Calculated properties

Within HSE06+D3, a two-dimensional structure of La<sub>2</sub>PbI<sub>2</sub> (R-3m) (2 layers thick) is found to have an energy of cleavage of 0.14 J m-2.